{"formula": "TiN(100) (clean surface)", "case": "reaction [C2H5S2]* + Ru(tmm)(CO)3 → [C2H5S2]Ru(tmm)(CO)2* + CO (Ru(tmm)(CO)3 = tricarbonyl(trimethylenemethane)ruthenium) at a full inhibitor layer of 1,2-ethanedithiol (bound by ethanedithiol → C2H5S2* + ½ H2; 3.4 per nm²), less one molecule per cell,, 1.78 nm² cell, gas at 10 Pa", "xc": "transition-state theory on r2SCAN+rVV10", "remark": "not checked against measurements; a higher saddle may lie on the way; an unconfirmed saddle; other bonds change too; the reference layer relaxed to a lower form; with estimated vibrations", "log10 of the net rate per site in s⁻¹, ignoring competing reactions (150 °C)": -12.3, "log10 of the net rate per site in s⁻¹, ignoring competing reactions (250 °C)": -10.4, "log10 of the net rate per site in s⁻¹, ignoring competing reactions (350 °C)": -9.1}
{"formula": "amorphous HfO2 with 6.7 OH per nm²", "case": "reaction O-H* + Hf(NMe2)4 → O-Hf(NMe2)3* + HNMe2 (Hf(NMe2)4 = tetrakis(dimethylamido)hafnium) at a full inhibitor layer of dichlorodimethylsilane (bound by SiMe2Cl2 + H* → SiC2H6Cl* + HCl; 3.3 per nm²), less one molecule per cell,, 1.19 nm² cell", "xc": "ωB97M-V//r2SCAN+rVV10", "remark": "not checked against measurements; one patch of a glass that a learned potential made", "reaction energy (from the separated reactants to the adsorbed products) [eV]": -1.57, "reaction energy (from the separated reactants to the separated products) [eV]": -1.19}
{"formula": "non-crystalline SiO2 with 4.1 surface OH groups per square nanometer", "case": "reaction O-[C3H9Si]* + Ta(NtBu)(NMe2)3 → O-Ta(NtBu)(NMe2)2* + [C3H9Si]NMe2 (Ta(NtBu)(NMe2)3 = (tert-butylimido)tris(dimethylamido)tantalum) at a full inhibitor layer of (dimethylamino)trimethylsilane (bound by SiMe3(NMe2) + H* → SiC3H9* + C2H7N; 2.8 per nm²), less one molecule per cell,, 1.45 nm² cell", "xc": "ωB97M-V//r2SCAN+rVV10", "remark": "not checked against measurements; one patch of a glass that a learned potential made; the slab has a lower form", "reaction energy (from the separated reactants to the adsorbed products) [eV]": 0.26, "reaction energy (from the separated reactants to the separated products) [eV]": 0.06}
{"formula": "clean Ru(0001)", "case": "reaction Hf(NMe2)4 → Hf(NMe2)3* + NMe2* (Hf(NMe2)4 = tetrakis(dimethylamido)hafnium) at a full inhibitor layer of p-toluidine (bound by toluidine → C7H8N* + ½ H2; 1.9 per nm²), 1.57 nm² cell", "xc": "optB88-vdW//r2SCAN+rVV10", "remark": "not checked against measurements; from a constrained structure, not a true saddle; the inhibitors move aside, over an unknown barrier", "transition-state energy (relative to the separated reactants) [eV]": 0.61, "activation barrier (from the adsorbed state) [eV]": 1.63, "shift of the transition-state energy by the inhibitor (inhibited less uninhibited surface, each at its best site) [eV]": 3.17}
{"formula": "bare W(110)", "case": "reaction C5H7N2* + H2 → IMe + H* at a full inhibitor layer of 1,3-dimethylimidazol-2-ylidene (bound by IMe → C5H7N2* + ½ H2; 3.4 per nm²), 1.48 nm² cell", "xc": "RPBE//r2SCAN+rVV10", "remark": "r2SCAN+rVV10 missed its lab check on layers' densities and losses; the saddle may be that of another motion", "activation barrier (from the adsorbed state) [eV]": 0.69, "transition-state energy (relative to the separated reactants) [eV]": 0.71, "largest barrier from a minimum on the path itself [eV]": 1.04}
{"formula": "clean Cu(100)", "case": "reaction Ru(tmm)(CO)3 → Ru(tmm)(CO)2* + CO* (Ru(tmm)(CO)3 = tricarbonyl(trimethylenemethane)ruthenium) at a full inhibitor layer of butanethiol (bound by BuSH → C4H9S* + ½ H2; 5.9 per nm²), less one molecule per cell,, 1.01 nm² cell, gas at 10 Pa", "xc": "transition-state theory on r2SCAN+rVV10", "remark": "not checked against measurements; a product has no bond to the surface, and might desorb; the product can fall back, so it assumes a further step that takes 1 s; the reference layer relaxed to a lower form; with estimated vibrations", "log10 of the net rate per site in s⁻¹, ignoring competing reactions (150 °C)": -29.4, "log10 of the net rate per site in s⁻¹, ignoring competing reactions (250 °C)": -26.3, "log10 of the net rate per site in s⁻¹, ignoring competing reactions (350 °C)": -24.1}